Simulation summary

PW91 run on (11-20) TiNbN2 surface (space group P-6m2), 8.9 Å thick film finished: density of states within about 0.2 eV of the Fermi energy = 0.663 states/eV per atom
DFT-PBE run on (10-10) CoCu surface (space group P6_3/mmc), 8.6 Å thick film finished: density of states within about 0.2 eV of the Fermi energy = 0.996 states/eV per atom, spin polarisation near the Fermi level = -66.60 %, largest single-site spin moment (m_max) = 1.782 μB
LDA+SOC run on (100) Ta2Se surface (space group P4/nmm), 8.4 Å thick film finished: density of states within about 0.2 eV of the Fermi energy = 1.008 states/eV per atom
DFT-PBEsol run on WMo2 (space group I4/mmm) finished: density of states within about 0.2 eV of the Fermi energy = 0.559 states/eV per atom, mean Fermi velocity ⟨v_F⟩ = 7.188 10⁵ m/s
DFT-PBEsol run on (10-10) PtAu surface (space group R-3m), 4.1 Å thick film finished: density of states within about 0.2 eV of the Fermi energy = 0.928 states/eV per atom
DFT-PBEsol run on (100) GaSb surface (space group I-4m2), 16.3 Å thick film (remark: doubtful) finished: density of states within about 0.2 eV of the Fermi energy = 0.443 states/eV per atom
DFT (LDA) run on HfZrTiSe6 (space group Cm) (remark: doubtful) finished: density of states within about 0.2 eV of the Fermi energy = 0.181 states/eV per atom
PBEsol+U run on WTiO4 (space group I-4m2), (100) surface, 3.9 Å film finished: density of states within about 0.2 eV of the Fermi energy = 0.470 states/eV per atom
r²SCAN+D3(BJ) run on Sr2Pb3 (space group P4/mbm) finished: density of states within about 0.2 eV of the Fermi energy = 0.543 states/eV per atom
DFT-PBE run on (010) E-phase TiNiSi surface, 3.7 Å thick film finished: density of states within about 0.2 eV of the Fermi energy = 0.880 states/eV per atom
DFT-PBE run on (100) ordered Zr0.5Ti0.5Si surface (space group Pmn2_1), 7.4 Å thick film finished: density of states within about 0.2 eV of the Fermi energy = 0.608 states/eV per atom
DFT-PBE run on MoCo2B4 (space group Immm) finished: density of states within about 0.2 eV of the Fermi energy = 0.277 states/eV per atom
DFT (LDA) run on Zr3Ga2 (space group P4/mbm) finished: density of states within about 0.2 eV of the Fermi energy = 1.075 states/eV per atom
DFT-r2SCAN run on MnFeNi (space group P3m1), (11-20) surface, 6.1 Å film (remark: doubtful: a missing or small moment may come from starting with too little spin, or none) finished: density of states within about 0.2 eV of the Fermi energy = 1.453 states/eV per atom
DFT-PBE run on LaAu2Si2 (space group I4/mmm) finished: density of states within about 0.2 eV of the Fermi energy = 0.283 states/eV per atom
DFT (LDA) run on (110) gamma TiAl surface, 6.0 Å thick film finished: density of states within about 0.2 eV of the Fermi energy = 1.179 states/eV per atom
DFT (LDA) run on (110) VN surface (space group F-43m), 13.8 Å thick film finished: density of states within about 0.2 eV of the Fermi energy = 0.811 states/eV per atom
DFT-r2SCAN run on EuZn2PAs (space group P3m1) finished: density of states within about 0.2 eV of the Fermi energy = 0.414 states/eV per atom, spin polarisation near the Fermi level = 97.90 %, largest single-site spin moment (m_max) = 6.506 μB
DFT-PBE run on (110) NiCu surface (space group C2/m), 9.6 Å thick film finished: density of states within about 0.2 eV of the Fermi energy = 1.188 states/eV per atom, spin polarisation near the Fermi level = -60.83 %, largest single-site spin moment (m_max) = 0.528 μB
DFT-PBEsol run on Co2CuAl, slab cut parallel to the (001) plane, ca. 8 Å thick, in the ordered crystal's own setting finished: density of states within about 0.2 eV of the Fermi energy = 1.037 states/eV per atom, spin polarisation near the Fermi level = -48.81 %, largest single-site spin moment (m_max) = 1.381 μB
DFT-PBE run on (10-10) NiAs-type VP surface, 5.4 Å thick film finished: density of states within about 0.2 eV of the Fermi energy = 1.001 states/eV per atom
DFT-PBEsol run on AgInCuSn (space group Pmn21) finished: density of states within about 0.2 eV of the Fermi energy = 0.357 states/eV per atom
DFT-PBEsol run on (110) Na2CdSi surface (space group F-43m), 7.4 Å thick film (remark: doubtful) finished: density of states within about 0.2 eV of the Fermi energy = 0.275 states/eV per atom
DFT-PBE run on (100) LaRhSi3 surface (space group I4mm), 6.4 Å thick film (remark: doubtful: the k-mesh, or the interpolation on it, may be too coarse) finished: density of states within about 0.2 eV of the Fermi energy = 0.416 states/eV per atom
DFT-PBE run on FeCoNiAl (space group P4mm) finished: density of states within about 0.2 eV of the Fermi energy = 0.856 states/eV per atom, mean Fermi velocity ⟨v_F⟩ = 2.439 10⁵ m/s, spin polarisation near the Fermi level = -57.64 %, largest single-site spin moment (m_max) = 2.786 μB
SCAN run on HfSnSe2Te2 (space group Pm) finished: density of states within about 0.2 eV of the Fermi energy = 0.245 states/eV per atom
rVV10 run on MnFeSSe (space group Pmm2), freestanding sheet, layer number N = 1 (remark: doubtful) finished: density of states within about 0.2 eV of the Fermi energy = 0.666 states/eV per atom, spin polarisation near the Fermi level = -28.90 %, largest single-site spin moment (m_max) = 2.623 μB
DFT-PBE run on (100) Ta2Ga3 surface (space group P4/m), 9.6 Å thick film finished: density of states within about 0.2 eV of the Fermi energy = 0.575 states/eV per atom
DFT (LDA) run on (10-10) 1T-NiTe2 surface, 13.3 Å thick film (remark: doubtful) finished: density of states within about 0.2 eV of the Fermi energy = 0.593 states/eV per atom
optB88-vdW run on TiTaSi4 (space group F222) finished: density of states within about 0.2 eV of the Fermi energy = 0.254 states/eV per atom
WC run on TiAgAl2 (space group P4/mmm) finished: density of states within about 0.2 eV of the Fermi energy = 0.551 states/eV per atom, mean Fermi velocity ⟨v_F⟩ = 4.012 10⁵ m/s
DFT-PBE run on (001) pyrite-type RhSe2 surface (space group Pa-3), 9.1 Å thick film finished: density of states within about 0.2 eV of the Fermi energy = 0.521 states/eV per atom